Q: What does MACE-MPA-0 (machine-learned potential) give for Cu2CdSiSe2Te2 (space group Fmm2, orthorhombic)?
A: The bulk modulus K is 49 GPa.

Task: estimate the RPA@r²SCAN result for Ir3Rh5 (space group P4/mmm, tetragonal).
Answer: ΔEf -0.01 eV/atom

Q: What does r2SCAN give for KBaAs (space group P-62m, hexagonal)?
A: The orientationally averaged effective hole mass (harmonic average) is 0.376 mₑ, the VRH shear modulus G is 14.31 GPa, the VRH-averaged elastic modulus E is 36.57 GPa, the elastic modulus C11 is 44.89 GPa and the elastic modulus C12 is 21.38 GPa.

Task: estimate the PBEsol result for LuF3 (space group P63/mmc, hexagonal).
Answer: me* 0.44 mₑ

Q: What does r2SCAN give for NbWRuCo5 (space group Pmm2, orthorhombic) (remark: doubtful: the average over energy may be far from the value at the Fermi level itself, and can even change the other way)?
A: The average DOS within approximately ±0.2 eV of the Fermi level is 0.737 states/eV per atom.

Task: estimate the r2SCAN result for SrMg2Pt (space group Cmcm).
Answer: V/N 24.9 Å3/atom

Task: estimate the r2SCAN result for TaMoCN (space group P3m1) (P3m1 order with 12% unlike pairs).
Answer: average DOS within approximately ±0.4 eV of the Fermi level 0.302 states/eV per atom

Q: What does HSE06 give for Ba3ZrTiRuO9 (space group Amm2, orthorhombic)?
A: The average DOS within approximately ±0.4 eV of the Fermi level is 0.057 states/eV per atom, the spin polarisation of the electronic states near the Fermi level is -99.98 % and the largest single-site spin moment (m_max) is 1.283 Bohr magnetons.

Task: estimate the LDA result for Li4HfS4 (space group I-42m, tetragonal).
Answer: V/N 20.4 Å3/atom

Q: What does MACE-MPA-0 (machine-learned potential) give for Ir6InAl (space group P4/mmm, tetragonal) (remark: without LO-TO splitting)?
A: The maximum zone-center phonon frequency (no LO-TO splitting) is 243 cm^-1.

Task: estimate the PBEsol result for Zr2Sn (space group P63/mmc, hexagonal).
Answer: ΔEf -0.56 eV/atom

Task: estimate the WC result for Pb2NiF6 (space group P-3m1, trigonal) (fixed Ba2NiF6 cell).
Answer: largest single-site spin moment (m_max) 1.629 Bohr magnetons

Q: What does PBEsol give for Co3PtNi2 (space group P3m1, trigonal) (remark: doubtful)?
A: The magnetocrystalline anisotropy energy (MAE, easy axis positive) is 0.174 meV per atom and the Ku is 2.445 MJ/m³.

Task: estimate the PBEsol result for MgHg2S3 (space group Cm, monoclinic) (remark: doubtful: it relaxed to a cell whose proportions differ from the given one's by over 8%).
Answer: orientationally averaged effective hole mass (harmonic average) 0.182 mₑ, VRH shear modulus G 16.16 GPa, VRH-averaged elastic modulus E 44.43 GPa, frequency of the highest optical mode at Γ in the computed cell 337.7 cm^-1, relative energy vs. Imm2 ordering 1.152 meV per atom and polycrystalline Poisson's ratio ν (Hill average) 0.374

Q: What does PBEsol give for Au2GeSe3 (space group Cc, monoclinic)?
A: The me* is 0.29 mₑ.

Q: What does r2SCAN give for CePt2Al2 (space group P4/nmm, tetragonal) (remark: doubtful)?
A: The average DOS within approximately ±0.2 eV of the Fermi level is 1.233 states/eV per atom.

Task: estimate the r²SCAN+rVV10 result for Nb2Re2S7Te (space group Pm, monoclinic) (remark: doubtful: it includes the strain energy of another functional's geometry).
Answer: ΔEf -0.94 eV/atom

Task: estimate the PBEsol+D3 result for POI3 (space group Pmn21, orthorhombic) (under uniaxial strain of +1.5% in the [001] direction) (remark: doubtful: it relaxed to a cell whose proportions differ from the given one's by over 8%).
Answer: stress along the uniaxial loading direction (positive for tension) 0.127 GPa

Task: estimate the SCAN result for inverse Heusler Ti2FeGa (space group F-43m).
Answer: calculated band-gap energy 0.00 eV

Q: What does HSE06 give for MgCdCu3Ga (space group P63mc)?
A: The ΔEf is -0.20 eV/atom.

Q: What does TM give for ZrTiSe3Te (space group Cm, monoclinic)?
A: The average DOS within approximately ±0.2 eV of the Fermi level is 0.211 states/eV per atom.

Q: What does r2SCAN give for Nb3CrC3 (space group R3m)?
A: The average DOS within approximately ±0.2 eV of the Fermi level is 0.274 states/eV per atom.

Task: estimate the PBEsol+U result for TiVO3 (space group Pm-3m, cubic) (remark: not the ground state).
Answer: magnetic moment 0.60 μB/atom

Q: What does LAK give for Ti8C2N3 (space group C2/m, monoclinic) (at 12 GPa)?
A: The calculated band-gap energy is 0.00 eV.

Task: estimate the r²SCAN+D3(BJ) result for C18H14O2Se2 (space group P-1, triclinic) (at 2 GPa).
Answer: minimum optical phonon frequency ω_min at the Γ point (imaginary modes negative) 54.04 cm^-1

Task: estimate the vdW-DF2 result for Cr2TaMoC4 (space group P2/m).
Answer: magnetic moment 0.41 μB/atom

Task: estimate the PBEsol result for Mo4Pt5Pd (space group P4/mmm).
Answer: elastic modulus C33 442.4 GPa, elastic modulus C44 159.7 GPa, polycrystalline Poisson's ratio ν (Hill average) 0.288, polycrystalline longitudinal sound velocity 5.378 km/s, transverse wave speed cT in a polycrystalline solid 2.934 km/s and ΘD (elastic) 396.1 K

Task: estimate the optB88-vdW result for BaZnO2 (space group P3121, trigonal).
Answer: calculated band-gap energy 2.51 eV

Q: What does HISS give for CaNiSi2 (space group Cmmm, orthorhombic)?
A: The average DOS within approximately ±0.2 eV of the Fermi level is 0.255 states/eV per atom, the VRH shear modulus G is 75.09 GPa, the VRH-averaged elastic modulus E is 182.3 GPa, the E − E(Cmcm) is 11.85 meV per atom, the polycrystalline Poisson's ratio ν (Hill average) is 0.214 and the polycrystalline longitudinal sound velocity is 7.269 km/s.

Task: estimate the LDA result for Mn2V2Cr3Ru (space group Pmmm, orthorhombic).
Answer: magnetic moment 0.20 μB/atom

Task: estimate the PBEsol+DMFT result for FeZn2InN (space group P4/mmm) (remark: not the ground state).
Answer: largest long-lived d-shell local moment in the paramagnetic state 1.158 Bohr magnetons, maximum equal-time d-shell moment 2.106 Bohr magnetons and ratio of the quasiparticle effective mass to the band mass 2.160

Q: What does GFN1-xTB (tight binding) give for Bi8Te3 (space group R-3m, rhombohedral) ((0001) biaxial strain, ε = -1.5%)?
A: The V/N is 32.1 Å3/atom.